According to PBEsol on r²SCAN geometries, a recoiling N atom in BN (hexagonal BN structure, bonded to 3 B, 192-atom cell at 0 K, at r2SCAN+rVV10's lattice, kicked along [-0.1 -0.52 0.62 1], 77° from pointing at a bonded neighbour, on a line that passes 1.2 Å from the B atom 3.0 Å ahead, one trajectory after a recoil of 24.8 eV) (remark: not checked against measurements) has a stored energy E_stored of the displacement damage after structural relaxation of 8.78 eV.